| compound | space group | case | method | result |
|---|---|---|---|---|
| Mg$_2$SnTa$_2$O$_9$ | R$\bar{3}$c | temperature: 300 | HSE06 | lattice thermal cond. κ$_{latt}$ ∥ c (T = 300 K, HSE06, Boltzmann eq.) 6.10 W/m·K |
| KYHf$_3$CN$_4$ | R3m | temperature: 300 | HSE06 | lattice thermal cond. κ$_{latt}$ ∥ c (T = 300 K, HSE06, Boltzmann eq.) 3.48 W/m·K |
| CsTiWO$_4$(AsO$_4$) | P3 | temperature: 300 | HSE06 | lattice thermal cond. κ$_{latt}$ ∥ c (T = 300 K, HSE06, Boltzmann eq.) 0.41 W/m·K |
| SrPbHf$_2$O$_6$ | Pmn2$_1$ | temperature: 300 | HSE06 | lattice thermal cond. κ$_{latt}$ ∥ c (T = 300 K, HSE06, Boltzmann eq.) 1.72 W/m·K |
| alpha-Li$_2$O | - | temperature: 300, grain: 20 | HSE06 | lattice thermal cond. κ$_{latt}$ ∥ c (T = 300 K, HSE06, Boltzmann eq.) 20.81 W/m·K |
| Mg$_6$PdO$_8$ | Fm$\bar{3}$m | temperature: 300 | HSE06 | lattice thermal cond. κ$_{latt}$ ∥ c (T = 300 K, HSE06, Boltzmann eq.) 15.53 W/m·K; relative increase in HSE06 κ$_{ph}$ at T = 300 K with all elements monoisotopic 3.1 % |
| MgPtTeO6 | P42nm | temperature: 300 | HSE06 | lattice thermal cond. κ$_{latt}$ ∥ c (T = 300 K, HSE06, Boltzmann eq.) 42.32 W/m·K |
| Cu$_2$MoO$_4$ | P$\bar{1}$ | temperature: 300 | HSE06 | lattice thermal cond. κ$_{latt}$ ∥ c (T = 300 K, HSE06, Boltzmann eq.) 1.12 W/m·K |